Computed values

| compound | space group | functional | wavenumber of the lowest-lying optical phonon at the Brillouin zone centre (negative if imaginary) [cm⁻¹] |
|---|---|---|---|
| ZnAuNi₂ | I4̄m2, tetragonal | SevenNet-l3i5 (machine-learned potential) | 94.38 |
| Ru₅Mo₂ | R3̄m, rhombohedral | PBEsol | 61.72 |
| Ga₂In₂S₅Se | C2, monoclinic | PBEsol | 58.38 |
| K₂CsAsO₄ | I4̄2m, tetragonal | SevenNet-l3i5 (machine-learned potential) | 36.81 |
| LuTeH | P6̄m2, hexagonal | SevenNet-l3i5 (machine-learned potential) | 120.8 |
| Zn₂PtCa | R3m, rhombohedral | PET-OMat-S (machine-learned potential) | 70.16 |
| CdAg₂SiS₃Se | Cm, monoclinic | MACE-MPA-0+D3(BJ) (machine-learned potential) | 25.69 |
| Ag₄Pd₅Pt | P4/mmm, tetragonal | EAM (force field) | 33.25 |
| Cu₄PdPt₄ | I4/mmm, tetragonal | PBEsol | 64.01 |
| La3Pt2CuIn3 | P-62m | PBEsol | 72.08 |
| Zn₆AgPt₅ | Cmmm, orthorhombic | PBEsol | 67.05 |
| Au₅Ta | P6̄2m, hexagonal | EAM (force field) | 42.76 |
| SbAs₂Se₆ | C2/c, monoclinic | PET-MAD-S 1.6 (machine-learned potential) | -41.14 |
| Ti₃HfC₂N₂ | P4mm, tetragonal | SevenNet-l3i5 (machine-learned potential) | 131.6 |
| InMg₂Ba₆ | Fmmm, orthorhombic | PBEsol | 34.80 |
| Hf2Ni3CuAl2 | P3m1 | PBEsol | 103.7 |